LDA run on orthorhombic BiSbF6 (Amm2, #38) finished: hole effective mass mh* harmonically averaged over directions = 2.067 m₀